Computed values

Compound, Space group, Case, Theory, Result
ilmenite-type LiNbO3, R-3, interstitial C, r2SCAN, binding energy for single-C insertion -4.62 eV; relaxation volume of one C interstitial 9.2 Å³; net cell magnetic moment change ΔM for one added C atom 0.00 Bohr magnetons
tantalum molybdenum boride TaMoB, Cmcm, -, r2SCAN, magnetic moment 0.00 μ_B/atom